Computed values

[r²SCAN ΔSCF on r²SCAN+rVV10 geometries] clean W(110) surface, C atom (in C5H4; bonded to H and 2 C, and to 2 W of the surface; one of 2 alike) of the adsorbed product of the step C5H5* → C5H4* + H* (earlier: Cp is adsorbed alone), surface coverage 0.88 nm⁻² (remark: not checked against measurements; the product may have lower forms): core-level C 1s binding-energy shift (relative to C bonded to H and 2 C in gaseous CpH, C-C 1.35 to 1.46 Å, after adding the adsorbate-free surface's work function) = -0.59 eV, initial-state part of the C 1s shift (relative to C bonded to H and 2 C in gaseous CpH, C-C 1.35 to 1.46 Å, after adding the adsorbate-free surface's work function) = 2.56 eV, final-state (screening) part of the C 1s shift (relative to C bonded to H and 2 C in gaseous CpH, C-C 1.35 to 1.46 Å, after adding the adsorbate-free surface's work function) = -3.15 eV
[harmonic transition-state theory on optB88-vdW//rev-vdW-DF2] CH₂NH(ads) → CH₂N(ads) + H(ads) on CoSi₂(110) with mixed Co/Si termination (remark: the same calculation in rev-vdW-DF2 missed its lab check on barriers): log10 of the forward rate constant in s⁻¹ (200 °C) = -0.7, log10 of the forward rate constant in s⁻¹ (300 °C) = 1.7, log10 of the forward rate constant in s⁻¹ (400 °C) = 3.4, log10 of the backward rate constant in s⁻¹ (300 °C, per site at unit coverages) = 4.0, log10 of the reaction probability per collision from the gas (300 °C) = 0.0
[DFT-HSE06] interstitial hydrogen near the interfaces of SiO₂ with the two polar faces of 4H-SiC (model 3), 1.7 Å into the 4H-SiC from interface 1, the Si face, (0001), of 4H-SiC against SiO2, bonded to 1 C at charge +1, bonded to 3 Si at charge -1 (remark: one site in one model): net spin moment (charge state -1) = 0.00 μB, length of the H atom's shortest bond, to Si (charge state -1) = 1.781 Å, intrinsic atomic orbital (IAO) charge of the H atom (charge state -1) = -0.31 e
[PW6B95-D3(BJ)//ωB97X-D3(BJ)] intermediate of the gas-phase ligand exchange Ru(dmpd)2 + AlCl3 → Ru(dmpd)Cl + Al(dmpd)Cl2, singlet, with both the old and the new bonds; dmpd: 2,4-dimethylpentadienyl (remark: not checked against measurements): enthalpy at 298 K relative to the separated reactants = -68.4 kJ/mol
[r²SCAN ΔSCF on r²SCAN+rVV10 geometries] Si0.5Ge0.5(100), with OH on each dimer's Si and H on its Ge, on alternate sides of the row, surface Si atom (bonded to Si and 2 Ge, and to O of the adsorbate; 1.5 Å below the adsorbate-free surface's top heavy atom) beside reacted AlMe2(OiPr) (turned into C5H14AlO2 (with OH from the slab, on Si)), coverage 0.82 per nm² (remark: its lab check passed, but had no case like this; one random arrangement of the alloy; other products may be lower): core-level Si 2p3/2 binding energy (from the vacuum level of the adsorbate-free surface, calibrated to one measured line) = 104.81 eV, core-level Si 2p3/2 binding-energy shift (relative to the substrate's own line) = 1.17 eV, initial-state part of the Si 2p3/2 shift (relative to the substrate's own line) = 0.93 eV, final-state (screening) part of the Si 2p3/2 shift (relative to the substrate's own line) = 0.24 eV
[rev-vdW-DF2] dissociation of adsorbed SiH₂I₂ into adsorbed SiHI₂ and adsorbed H on the Si-terminated (011) surface of IrSi (b < a < c setting) precovered with 5.1 F per nm², cell cross-section 1.57 nm^2 (remark: the saddle is mainly another motion than the bond's breaking): Si-H distance in the transition state (breaking bond) = 1.62 Å, magnitude of the transition state's imaginary frequency (rigid slab) = 18 cm-1, net Bader charge on the adsorbate in the transition state = 0.45 e, zero-point correction to the forward barrier = -0.04 eV
[DFT-r2SCAN] HfO₂ in Pca2₁, #29, H–O defect pair (Hᵢ–Oᵢ), charge -3, C1 symmetry, local vibrational mode: the highest of 4: share of the mode's kinetic energy (on the defect's H) = 0.98
[RPBE//rev-vdW-DF2] elementary step CH₂C* → CH₂* + C* on the Al/Cu-terminated (101) surface of θ-CuAl₂ (remark: not checked against measurements; the surface itself rearranges): reaction energy (each species adsorbed separately) = 0.59 eV